Calculated properties

Zr on an interfacial Si site (coincidence interface, Si-terminated CoSi<sub>2</sub>(111) / Ta-terminated WC-type TaN(0001)), 1 solute per 0.86 nm², 7:12 surface unit cell match, twist angle 10.9°, TaN strain -2.2% and -2.2% by DFT-r2SCAN (remark: not checked against measurements; an idealized interface, with no sites tried inside the TaN; the conductor would break within itself first) => free-surface segregation energy from a substitutional site in bulk CoSi2 (negative if bound) (solute on the TaN fracture surface) 1.06 eV